Computed values

* Cd5Zn3S8 (P3m1), Ag substituting for Cd (site 2 of 5), 1 in 15: r2SCAN meta-GGA substitution energy 2.15 eV
* TaYGe (P4/nmm), Ge-site Sb, 1 in every 8 substituted: DFT (PBEsol) substitution energy 0.15 eV
* Ti6Pt7Al16 (Fm-3m), Nb substituting for Ti, 1 in 6: rMS-RPBEl (remark: doubtful: it includes the strain energy of another functional's geometry) substitution energy 0.41 eV
* Hf₅Si₃ (P3̄1m), Hf-site La (15-fold site), 1 in every 30 substituted: r2SCAN+SOC (remark: doubtful: it includes the strain energy of another functional's geometry) substitution energy 1.55 eV
* distrontium cuprate (Immm), Cu-site Mg, 1 in every 5 substituted: optPBE-vdW (remark: doubtful: it includes the strain energy of another functional's geometry) substitution energy -2.77 eV
* CuAl2-type NiTa₂, Ni-site Ge, 1 in every 8 substituted: HSE06 hybrid DFT substitution energy -0.89 eV
* SrPtAgGa2 (Cmme), Au substituting for Ag, 1 in 6: PET-OMat-S (machine-learned potential) substitution energy -0.69 eV
* LaAg4Zn (F-43m), Ni substituting for Ag, 1 in 16: r2SCAN+rVV10 substitution energy 0.33 eV
* Ti₃Hf₃C₂N₄ (P3m1), Hf-site W (site 3 of 3), 1 in every 12 substituted: HSE06 hybrid DFT substitution energy 2.75 eV
* Hf2Se3Te (Pm), Sb substituting for Se (site 2 of 3), 1 in 12: rVV10 substitution energy 2.30 eV
* aluminum monoxycarbide (R3̄m), Al-site Sn (next to 6 C), 1 in every 16 substituted: PET-OMAD-S (machine-learned potential) substitution energy 3.16 eV
* CoTiSi₄ (R3̄m), Si-site Ni (6-fold site), 1 in every 16 substituted: PET-OMat-S (machine-learned potential) substitution energy 0.35 eV
* Al₂Pt₄ScY (P6̄m2), Al-site Sn, 1 in every 8 substituted: SCAN+rVV10 (remark: doubtful: it includes the strain energy of another functional's geometry) substitution energy 1.24 eV
* PdTl₂FBr₃ (Amm2), Br-site S (site 1 of 2), 1 in every 12 substituted: r2SCAN+rVV10 substitution energy 1.67 eV
* HgAgRbSe₂ (C2/m), Ag-site Cd, 1 in every 6 substituted: r2SCAN meta-GGA substitution energy -0.28 eV
* AlCr₃Hf₂ (R3̄m), Al-site Ge, 1 in every 4 substituted: SOGGA substitution energy -0.94 eV
* α-As2Te3 (C2/m), Cd substituting for As (6-fold site), 1 in 12: r2SCAN+D3(BJ) (remark: doubtful) substitution energy -0.30 eV
* Ti2NbZn (P4/mmm), V substituting for Nb, 1 in 8: PET-OMat-S (machine-learned potential) substitution energy 0.27 eV
* Zn₇MgSe₂Te₆ (Cm), Zn-site Cu (site 6 of 7), 1 in every 14 substituted: DFT (PBEsol) (remark: doubtful: it relaxed to a cell whose proportions differ from the given one's by over 8%) substitution energy 1.23 eV
* BiIn₂Ti₅ (I4/mmm), In-site Cd, 1 in every 8 substituted: HSE06 hybrid DFT substitution energy 0.57 eV
* A15 niobium stannide, Nb-site Pd, 1 in every 24 substituted: SOGGA (remark: doubtful: it includes the strain energy of another functional's geometry) substitution energy -0.72 eV
* CaScGa (P4/nmm), Ge substituting for Ga, 1 in 8: PET-OMat-S (machine-learned potential) substitution energy -0.77 eV
* Y₅As₃ (P6₃/mcm), Y-site Sr (15-fold site), 1 in every 20 substituted: r2SCAN meta-GGA substitution energy 0.66 eV
* tantalum(IV) sulfide (R3̄m), Ta-site Mo, 1 in every 8 substituted: HSE06+D3(BJ) substitution energy 1.72 eV